DFT results

In the lab, NbCo3 (phase not stated) shows a formation enthalpy of -0.153 eV/atom (298 K). TM predicts that NbCo3 intermetallic [Pmmn] (remark: doubtful: it includes the strain energy of another functional's geometry) has an E_form of -0.12 eV/atom.